Sn3TiS7Se, two-dimensional structure by AM05 -> calculated VBM–CBM gap 0.5 eV
monoclinic Al2Ga3BN6 (space group Cm, No. 8), P = 4 GPa by PBEsol -> d_max from B to its first coordination shell 1.766 angstrom, volume change -1.828 %
trigonal AlGa2N3 (space group P3m1, No. 156), -1% axial strain in the [11-20] direction by PBEsol -> mean ε_trans 0.244 %
α-quartz SiO2 (space group P3221), +2% biaxial strain in the (0001) plane, other dimensions held by PBEsol -> lowest Γ-point phonon frequency excluding acoustic modes (imaginary reported as negative) 107.3 cm-1, mean high-frequency relative permittivity 2.427 [measured: unstrained SiO2 (α-quartz, P3121): electronic permittivity = 2.4]
Na2MnGeO4 (space group Pc) by r2SCAN -> largest single-site spin moment (m_max) 4.470 μB
thiogallate-type cadmium thioaluminate by PBE -> average electron effective mass 0.26 m_0
CoCuSnBi (space group P3m1) by PET-OMat-S (machine-learned potential) -> elastic modulus C44 45.20 GPa, isotropic Poisson ratio (VRH) 0.310, longitudinal wave velocity of the polycrystalline aggregate 3.613 km/s, S-wave velocity of the polycrystalline material 1.896 km/s, Debye characteristic temperature from elastic data 235.8 K
hexagonal NbYN2S (space group P-6m2, No. 187), -0.5% axial strain in the [0001] direction by MACE-MPA-0 (machine-learned potential) (remark: without LO-TO splitting) -> maximum zone-center phonon frequency (no LO-TO splitting) 687 cm-1
Ga3AlP4 (space group P-4m2) by PET-OMAD-S (machine-learned potential) (remark: without LO-TO splitting) -> maximum zone-center phonon frequency (no LO-TO splitting) 444 cm-1
monoclinic Ge2Sb2Te5 (GST-225) (space group Cm, No. 8), -1.2% axial strain in the [010] direction by HSEsol -> calculated VBM–CBM gap 0.0 eV [measured: unstrained Ge2Sb2Te5 (amorphous): optical gap = 0.7 eV (approximate)]
monoclinic Fe2BiTiO6 (space group C2/m, No. 12) by PBEsol (remark: not the ground state) -> DOS near EF (about ±0.2 eV) 0.505 states/eV per atom, spin polarisation in the vicinity of the Fermi level -31.30 %, largest single-site spin moment (m_max) 1.723 μB
orthorhombic Sr2OBr2 (space group Cmmm, No. 65) by HSE06@PBE -> calculated lowest direct bandgap 4.950 eV